r²SCAN predicts that ZrCu3Zn2 in P63/mmc has a width of hyperbolic range of 0.00 eV and a mean interband ε2 from 800 to 2500 nm of 42.
r²SCAN predicts that Ni5Cu7 in Cmmm has a resistivity times mean free path along worst axis of 10.0 ×10⁻¹⁶ Ω m² and a spin polarisation of current of 71 %.
r²SCAN predicts that YPtAl2 in Cmcm has a field gradient Vzz (Y) of -9.04 ×10²¹ V/m², a field gradient's asymmetry (Y) of 0.77, a field gradient Vzz (Al) of 2.16 ×10²¹ V/m², a field gradient's asymmetry (Al) of 0.14, a quadrupole coupling size (Al) of 7.64 MHz and a highest NQR line (Al) of 2.28 MHz.
r²SCAN predicts that PrAl2Si2 in P-3m1 has a resistivity times mean free path along worst axis of 80.0 ×10⁻¹⁶ Ω m².